ScAg2 (I4/mmm, #139), uniaxial strain ε = +1% along [110] by PET-OMat-S (machine-learned potential) => lowest optical phonon at the zone centre (negative if imaginary) 113.3 cm⁻¹
Sc3Y2N5 (I4/mmm, #139) by PBE => lowest optical phonon at the zone centre (negative if imaginary) 44.06 cm⁻¹
α-germanium(II) telluride (R3m, #160) by SevenNet-0 (machine-learned potential) => lowest optical phonon at the zone centre (negative if imaginary) 84.18 cm⁻¹
CdCl2-type cobaltous chloride by rev-vdW-DF2 => lowest optical phonon at the zone centre (negative if imaginary) 158.3 cm⁻¹
indium(II) sulfide, atomically thin sheet, -0.75% in-plane uniaxial strain perpendicular to the shortest lattice vector by PET-OMAD-S (machine-learned potential) => lowest optical phonon at the zone centre (negative if imaginary) 31.62 cm⁻¹
ordered GaAs0.75P0.25 (P-43m, #215) by PBE => lowest optical phonon at the zone centre (negative if imaginary) 76.93 cm⁻¹
InGaO3 (R3c) by r2SCAN => lowest optical phonon at the zone centre (negative if imaginary) 139.2 cm⁻¹
rock-salt SrTe (Fm-3m), -1.6% biaxial strain in the (001) plane by PBE => lowest optical phonon at the zone centre (negative if imaginary) 102.4 cm⁻¹